DFT results

With r²SCAN on r²SCAN+rVV10 geometries, we obtain for a C atom (in C6H20HfN3O3Sn; bonded to 3 H and N; C-N 1.47 Å; one of 2 alike) of the adsorbed product of the step Sn-O-H* + Hf(NMe2)4 → Sn-O-Hf(NMe2)3* + HNMe2 (earlier: SnCl4 binds at O-H and loses Cl as HCl, then H2O replaces the grafted group's Cl with OH, releasing HCl (three times)) on α-cristobalite SiO2(101) with 4.9 single silanols per nm² (coverage 0.61 per nm²) (remark: the product may have lower forms) a ground-state Bader charge of C of 0.38 e, a final-state partial charge on C from Bader analysis, including the charge of the core hole of -0.76 e, a change in adsorbate Bader electron population from the ground state to the core-hole state (overestimates electron transfer) of 0.08 and a CLS_max − CLS_min for C 1s over like atoms (initial state) of 0.17 eV.